First-principles data

At the r2SCAN level, tetragonal Sc₂AsO₂ in I4/mmm, #139 shows a shear modulus of 28.2 GPa, an elastic modulus of 77.2 GPa, a ν of 0.37, a density of 4.31 g cm⁻³, a K of 96.1 GPa and a universal elastic anisotropy (AU) of 11.
According to r2SCAN, orthorhombic SrPd₂Au₁₀ in Fmmm, #69 has a worst-axis ρ0λ of 20.5 ×10⁻¹⁶ Ω m².